Computed values

Formula, Symmetry, System, Theory, Plasma energy of the free electrons [eV]
MgNiGa5, P4/mmm, -, "r2SCAN, from the optical spectrum", 6.99
Cu3Au-type Pt3Ti, -, -, "r2SCAN, from the optical spectrum", 2.60
YCu2Sn2, P4/nmm, -, "r2SCAN, from the optical spectrum", 4.81
LiNiSb, P-43m, -, "r2SCAN, from the optical spectrum", 3.92
CaGe2Zn2, "I4/mmm, No. 139", -, "r2SCAN, from the optical spectrum", 4.04
BiSnTe, "P3m1, No. 156", -, "r2SCAN+rVV10, from the optical spectrum", 8.64
Hf4NiP2Te2, "P-3m1, No. 164", -, "r2SCAN+rVV10, from the optical spectrum", 2.72
AlTe5Tl2Zn, "Imm2, No. 44", -, "r2SCAN+rVV10, from the optical spectrum", 4.20
Ca2N4NbTa, "R-3m, No. 166", -, "r2SCAN+rVV10, from the optical spectrum", 5.01
CaCdLi, "Imm2, No. 44", "wavelength: 633, thickness: 10", "PBEsol, from the optical spectrum", 4.55
MgWB4, Cmmm, -, "r2SCAN, from the optical spectrum", 1.85
IrKO3, "Cmcm, No. 63", "wavelength: 633, thickness: 10", "r2SCAN, from the optical spectrum", 2.64